Relaxed structures from a DFT study of the gas-phase oxidative addition Mo(C6H6)(CO)2 + SiH2Cl2 → MoH(SiHCl2)(C6H6)(CO)2

They can include metastable forms and fragments. Learned potentials proposed many of the starting structures.

A free molecule (8 C, 2 Cl, 8 H, 1 Mo, 2 O and 1 Si atoms, singlet), relaxed in ωB97X-D3(BJ):
22
pbc="F F F"
Mo -0.212 -0.169 0.526
C 0.134 -2.192 -0.665
H -0.124 -3.2 -0.335
C 1.403 -1.631 -0.314
H 2.116 -2.213 0.271
C 1.744 -0.339 -0.768
H 2.707 0.101 -0.503
C 0.799 0.439 -1.479
H 1.05 1.453 -1.792
C -0.486 -0.096 -1.76
H -1.223 0.52 -2.275
C -0.789 -1.442 -1.402
H -1.768 -1.861 -1.64
C -0.396 -1.037 2.31
O -0.493 -1.527 3.342
C -2.063 0.385 0.865
O -3.159 0.693 1.04
Cl -1.17 3.249 -0.617
Si -0.078 2.228 0.864
H -0.564 2.851 2.112
Cl 1.832 3.047 0.589
H 0.74 0.741 1.631

The reactants' complex (8 C, 2 Cl, 8 H, 1 Mo, 2 O and 1 Si atoms, singlet), relaxed in ωB97X-D3(BJ):
22
pbc="F F F"
Mo 0.109 0.002 -0.13
C -0.754 -0.236 -2.16
H -0.238 -0.561 -3.064
C -0.896 1.161 -1.869
H -0.44 1.903 -2.527
C -1.518 1.568 -0.682
H -1.542 2.626 -0.416
C -2.106 0.595 0.206
H -2.586 0.919 1.131
C -2.079 -0.765 -0.137
H -2.526 -1.505 0.53
C -1.362 -1.196 -1.298
H -1.291 -2.259 -1.532
C 1.888 0.158 -0.97
O 2.892 0.226 -1.536
C 0.702 -1.72 0.602
O 0.969 -2.801 0.924
Cl 3.127 1.137 4.072
Si 2.189 0.198 2.506
H 1.476 -0.958 3.056
H 3.201 -0.051 1.476
Cl 0.787 1.559 1.816
